Simulation summary

| formula | lab value | functional | theoretical direct band gap [eV] |
|---|---|---|---|
| rhombohedral TiBaO<sub>3</sub> | TiBaO3 (P4mm): smallest direct gap = 3.05 eV (298 K, optical absorption) | r2SCAN | 3.25 |